Simulation summary

## InCs2Cl5 (I4mm)
AM05 results
conduction-band effective mass: 0.69 m_0

## AlAg2Ba2 (Immm)
DFT-PBEsol results
min. optical phonon freq. at Γ (imag. as negative): 69.48 cm⁻¹